Simulation summary

[r²SCAN] rhombohedral Ti₆GaC [#148], Iᵢ defect: V(host + one I atom) − V(host) = 28.3 Å3, difference in total cell magnetic moment (with minus without one interstitial I atom) = -4.2 Bohr magnetons